compound & space group & system & method & remark & result \\
\hline
PbGeZr$_2$O$_6$ & P4/mmm, no. 123 & - & PBE+U & - & calculated E$_g$^dir 1.873 eV \\
ZnTe & P6$_4$22, no. 181 & (0001) plane strained biaxially by +0.75% & bond-order (force field) & doubtful: it relaxed to a cell whose proportions differ from the given one's by over 8% & energy relative to the unstrained structure 0.656 meV/atom; direction-averaged in-plane stress σ$_{ip}$ (positive for tension) 0.565 GPa \\
hcp Ni & P63/mmc & +1.5% biaxial strain in the (0001) plane & PET-OMat-S (machine-learned potential) & - & lowest Γ-point phonon frequency excluding acoustic modes (imaginary reported as negative) 134.3 cm^-1 \\
anatase TiO$_2$ & - & C2/c before relaxation & PBEsol+U & doubtful: it includes the strain energy of another functional's geometry & ΔE vs. anatase -0.460 meV/atom \\